First-principles data

With DD-RSH-CAM, we obtain for a Pt interstitial (Pt_i) in 4H-SiC (P63mc, No. 186) (remark: a lower state may be missing; spin-orbit coupling matters here, and is left out; less sure for a partly filled d or f shell; this method missed its lab check) a (+2/+1) charge transition level above the VBM of 0.82 eV, a (+2/+1) charge transition level below the CBM of 2.52 eV, a (+1/0) charge transition level above the VBM of 1.13 eV and a (+1/0) charge transition level below the CBM of 2.21 eV.

Calculations on WOCl4 + CH3OH → WO(CH3O)Cl3 + HCl (gas-phase protonolysis) with PW6B95-D3(BJ)//ωB97X-D3(BJ) (remark: the same calculation in ωB97M-V missed its lab check on transition metals' reaction enthalpies) yield a Δ_rH(298 K) of -30.8 kJ/mol.

Calculations on the gas-phase reaction Ni(Me-amd)2 → Ni(Me-amd)(CH3) + CH3NCNCH3 (Me-amd: N,N'-dimethylacetamidinate) with transition-state theory on ωB97M-V//PBE0-D3(BJ) with Lindemann falloff (remark: this method missed its lab check on main-group rates; the saddle lies below the separated products; unsure, as CCSD(T) disagrees; a ground state's spin is unsure; a bond opens before this saddle, over an unknown barrier; the products need a change of spin) yield a log₁₀ k_ub (s⁻¹), upper bound at T = 300 °C and p(N2) = 100 Pa of -7.0.

With DD-PBE0 on HSE06 geometries, we obtain for a vacancy on the B sublattice (V_B) in cubic BN (charge -1, spin 1, about Cs symmetry, nucleus: N with 3 B at 1.51 to 1.52 Å, with the most spin, mean of 2 alike) an isotropic part of the nitrogen-14 hyperfine tensor of 26.5 MHz, an axial part b of the ¹⁴N hyperfine interaction (A∥ = a_iso + 2b) of 16.3 MHz, an e²Qq/h (¹⁴N) of 2.14 MHz and a Voronoi spin population of the atom of 0.610 electrons.

With r2SCAN on HSE06 geometries, we obtain for a Ge-on-N substitution (Ge_N) in hexagonal GaN (charge +2, spin 3/2, about C3v symmetry, nucleus: Ga with 4 N at 1.92 to 1.96 Å, 5.0 Å from the atom with the most spin, mean of 6 alike) (remark: the isotropic part lacks core polarization; in a test radical the isotropic part was over 25% off the all-electron value) an isotropic hf interaction constant a of ⁶⁹Ga of 3.48 MHz and a ⁶⁹Ga anisotropic hyperfine parameter b (A∥ = a + 2b) of 1.49 MHz.

Calculations on C on O's site in HfZrO4 (P-1) (an ordered alloy, on the 2i site with 1 Hf + 2 Zr + 1 O neighbours at a mean 2.20 Å) with r2SCAN (remark: this charge state isn't settled) yield a Bader charge on C for defect charge state q = 0 of -1.10 e.

With transition-state theory on PBEsol, we obtain for a single Ru adatom at a square-microfacet (A-type) step on the Rh(111) surface (remark: the same calculation in r2SCAN+rVV10 missed its lab check on barriers; functionals disagree on its spin) a per-path rate constant for hopping along the foot of the step at 25 °C of 0.0068 s⁻¹, a per-path rate constant for hopping along the foot of the step at 100 °C of 6.8 s⁻¹, a per-path rate constant for hopping along the foot of the step at 250 °C of 18000 s⁻¹ and a per-path rate constant for hopping along the foot of the step at 400 °C of 1.4e+06 s⁻¹.

With r2SCAN-D4//ωB97X-D3(BJ), we obtain for the gas-phase dissociative ionization e⁻ + InMe2Et → InMeEt⁺ + CH3 + 2 e⁻ (remark: not checked against measurements) a 0 K thermochemical threshold energy of 8.21 eV.

Calculations on an O atom (bonded to 1 In, 1 Ga and 1 Zn; 2.72 Å from the defect) at interstitial H (charge -1; as H on metal; nearest metals Zn at 1.7 Å, In at 2.0 Å, In at 2.6 Å, Zn at 3.0 Å and Ga at 3.1 Å) in In-Ga-Zn oxide (amorphous, 1:2:1 metal atomic ratio) with HSE06 on r2SCAN geometries (remark: such values missed their lab check; a learned potential made the glass; usually not the lowest form at this charge) yield a nuclear quadrupole coupling constant C_Q of ¹⁷O of 5.56 MHz.

With HSE06-D3(BJ)//r2SCAN+rVV10, we obtain for the reaction O-GaMe2* + NH3 → O-GaMe(NH2)* + CH4 (co-reactant's ligand exchange; following O-H* + GaMe3 → O-GaMe2* + CH4; the grafted Ga is bonded to one O and one OH of the surface) on α-cristobalite SiO2(101) with 4.9 single silanols per nm² (1.63 nm² cell) (remark: r2SCAN+rVV10 missed its lab check on barriers) a ΔE‡ (from the adsorbed state) of 1.38 eV, a TS energy vs. separated reactants of 0.32 eV and a barrier for the back reaction of the adsorbed products of 0.84 eV.

Calculations on a Zn atom (bonded to 4 O; 3.99 Å from the defect) at an O vacancy holding one H (charge +1; as H on metal; the missing O was bonded to 1 In and 3 Zn; nearest metals Zn at 1.7 Å, In at 2.1 Å, Zn at 2.2 Å, Zn at 2.5 Å and Zn at 3.1 Å) in a-In-Zn-O (cation ratio In:Zn = 1:3) with r2SCAN (remark: such values missed their lab check; a learned potential made the glass) yield a zinc-67 quadrupolar coupling C_Q of 27.5 MHz and an asymmetry parameter η of the electric field gradient tensor of 0.58.

With r2SCAN+rVV10, we obtain for a Hf atom (in Cl3Hf; bonded to 3 Cl, and to 2 Ru and Al of the surface) of reacted HfCl4 (split into Cl3Hf (on Al and Ru) and Cl (on Al and Ru)) on bare RuAl (110) substrate (θ = 1.00 nm⁻²) (remark: other products may be lower) a d_min(Hf–Cl) of 2.33 Å, a Hf-Cl bond length (max) of 2.42 Å, a shortest Hf–Ru_surf bond distance of 2.51 Å, a largest Hf(adsorbate)–Ru(surface) bond distance of 3.11 Å, a bond length between adsorbate Hf and surface Al of 3.07 Å and a height relative to the topmost heavy atom of the surface before adsorption of 2.3 Å.

With r2SCAN+rVV10, we obtain for a Si atom (in SiH; bonded to H, and to 4 Mo of the surface) of reacted SiHCl3 (split into SiH (on Mo) and 3 × Cl (on Mo)) on adsorbate-free Mo(110) (θ = 0.89 nm⁻²) (remark: other products may be lower) a length of the Si–H bond of 1.49 Å, a shortest Si–Mo_surf bond distance of 2.43 Å, a largest Si(adsorbate)–Mo(surface) bond distance of 2.77 Å and a height relative to the topmost heavy atom of the surface before adsorption of 1.8 Å.

With PBEsol, we obtain for tetragonal yttrium copper arsenide (YCuAs2) (P4/nmm, No. 129) (geometry optimized at the r²SCAN level) a Sharvin conductance per unit area through the (001) plane of 0.0913 ×10¹⁵ S/m², a Sharvin conductance per unit area through the (100) plane of 0.504 ×10¹⁵ S/m², a Sharvin conductance per unit area through the (110) plane of 0.434 ×10¹⁵ S/m², a Sharvin conductance per unit area through the (101) plane of 0.471 ×10¹⁵ S/m² and a Sharvin conductance per unit area through the (111) plane of 0.419 ×10¹⁵ S/m².

Calculations on H interstitial in amorphous InGaZnO4 (charge state -1, OH group bound to Ga (1.90 Å) and In (2.25 Å) through O, H···O distance to the next O 1.87 Å) with r2SCAN (remark: a learned potential made the glass; this method's wavenumbers just missed their lab check) yield an ω(O-H), harmonic stretch of 3301 cm⁻¹, an O-H bond length of 0.988 Å and a QTAIM charge of H of 0.61 e.

With transition-state theory on rev-vdW-DF2//r2SCAN+rVV10, we obtain for MoCl5 adsorbed on a full inhibitor layer of aniline (bound by aniline → C6H6N* + H*; 4.5 per nm²), less one molecule per cell, on clean (001) surface of C54-type TiSi2 (10 Pa gas pressure, 1.57 nm² cell) (remark: not checked against measurements; the slab has a lower form; with estimated vibrations) a log10 of the equilibrium fractional coverage by the intact molecule at 400 °C, ignoring reactions of -1.8.